Computed values

Formula; Symmetry; Case; Theory; Result
Sc3Ru; Pnma; 99Ru Mössbauer effect; DFT-r2SCAN; "isomer shift against Ru metal (Ru) 0.37 mm/s; quadrupole coupling (Ru) 0.58 mm/s; field gradient Vzz (Ru) 7.50 ×10²¹ V/m²; field gradient's asymmetry (Ru) 0.36"
HfTiRu2; Fm-3m; 99Ru Mössbauer effect; DFT-r2SCAN; "isomer shift against Ru metal (Ru) -0.05 mm/s; quadrupole coupling (Ru) 0.00 mm/s"
RuIrTe4; P2/m; 99Ru Mössbauer effect; DFT-r2SCAN; "isomer shift against Ru metal (Ru) -0.60 mm/s; quadrupole coupling (Ru) -0.37 mm/s; field gradient Vzz (Ru) -4.84 ×10²¹ V/m²; field gradient's asymmetry (Ru) 0.87"
Ru2ZnAl3; P4/mmm; 99Ru Mössbauer effect; DFT-r2SCAN; "isomer shift against Ru metal (Ru) -0.44 mm/s; quadrupole coupling (Ru) 0.03 mm/s"